DFT results

compound & symmetry & functional & density of states within about 0.4 eV of the Fermi level [states/eV per atom] \\
\hline
CsCu4S3 & P4/mmm & hybrid DFT (HSE06) & 0.359 \\